DFT results

With DD-r²SCANH+SOC, we obtain for Pb<sub>5</sub>Sn<sub>3</sub>O<sub>12</sub> (P1) a theoretical lowest direct band-gap energy E<sub>dir</sub> of 2.117 eV.